{"formula": "α-cristobalite SiO2(101) surface with 4.9 single silanol groups per nm²", "case": "band of the Si-O stretch of O bonded to Ru and Si (mixed with the motion of the slab's own bonds; one mode per cell) at the reacting site after the step O-H* + Ru(EtCp)(dmpd) → O-Ru(dmpd)* + EtCpH (dmpd = 2,4-dimethylpentadienyl), cell area 1.6 nm²", "xc": "PBEsol", "remark": "the product may have lower forms", "mean bond distance of the stretching bonds [Å]": 1.591}
{"formula": "(0001) face of beta-Si3N4 carrying 6.0 NH2 sites and 6.0 NH sites per nm²", "case": "band of the antisymmetric N-H stretch of NH2 bonded to Hf (2 modes per cell) at the reacting site after the step N-Hf(NH2)(NMe2)2* + NH3 → N-Hf(NH2)2(NMe2)* + HNMe2 (earlier: Hf(NMe2)4 binds at N-H and loses NMe2 as HNMe2, then NH3 replaces the grafted group's NMe2 with NH2, releasing HNMe2), cell area 1.5 nm²", "xc": "rev-vdW-DF2", "remark": "the product may have lower forms", "mean bond distance of the stretching bonds [Å]": 1.022}
{"formula": "OH-terminated amorphous InGaZnO4 (6.9 OH nm⁻²)", "case": "band of the Zr-O stretch of OH bonded to In and Zr (one mode per cell) at the reacting site before the step O-ZrCl3* + H2O → O-ZrCl2(OH)* + HCl (earlier: ZrCl4 binds at O-H and loses Cl as HCl), cell area 1.2 nm²", "xc": "r²SCAN+rVV10", "remark": "one small patch, and a learned potential made the glass; other bonds also changed, which the equation doesn't show", "mean bond distance of the stretching bonds [Å]": 2.013, "Cartesian interatomic force constant along the bond [eV/Å²]": 12.1}